Computed values

| Crystal | Symmetry | Functional | net magnetization [Bohr magnetons per atom] |
|---|---|---|---|
| TlBiTe2 | R-3m | r2SCAN+rVV10 | 0.0 |
| Sc3IrO6 | R-3 | r2SCANh | 0.0 |
| CeNi2Si3 | I4/mmm | r2SCAN | 0.0 |
| KTiTaO5 | Pnma | r2SCAN | 0.0 |
| Zn4V2O9 | P21 | r2SCAN+U | 0.0 |
| Tl6CdBr8 | Fm-3m | r2SCAN+rVV10 | 0.0 |
| NbV2C | Cmcm | r2SCAN | 0.0 |
| MoSBr | F-43m | r2SCAN | 0.0 |